Computed values

crystal, case, functional, remark, result
"SiO2(101) (α-cristobalite, 4.9 single silanols/nm²)", "reaction O-SiMe2Cl* + H2O → O-SiMe2(OH)* + HCl (co-reactant's ligand exchange; following O-H* + SiMe2Cl2 → O-SiMe2Cl* + HCl; the grafted Si is bonded to one O of the surface), 1.63 nm² cell", r2SCAN+rVV10, -, "highest occupied level of the slab relative to the vacuum level after the reaction and removal of any gaseous product -7.67 eV; E_LUMO − E_vac of the slab after reaction, with any gaseous byproduct removed -1.39 eV; outward dipole of the supercell after the reaction and removal of any gaseous by-product, minus that of the pre-reaction surface -0.11 e Å"
Ge(110) with a single hydrogen atom chemisorbed on each first-layer germanium atom, "etch step (*Ge)Ge(OH)3 + H2O(g) + NH3(g) → *GeH + Ge(OH)4(g) + NH3(g) (H2O breaking the last Ge-Ge back bond, with NH3 as the proton's relay; once the site has reacted with 2 H2O), 1.36 nm² cell", r2SCAN+rVV10, "its k-points omit Γ, so the gap may be too wide", "energy of the highest occupied state of the initial slab, referenced to vacuum -4.88 eV; E_LUMO − E_vac of the slab before reaction -3.16 eV"